## zinc and hafnium co-doped AlN, hexagonal BN-like polymorph with planarity enforced, 16.7% and 16.7% of cation sites respectively, in-plane lattice fixed to that of wurtzite (0001) at 0% biaxial strain, one Al32Zn8Hf8N48 special quasirandom structure
PBEsol results
remark: not checked against measurements
energy difference from the wurtzite film, E − E_film(wurtzite): 283.7 meV per formula unit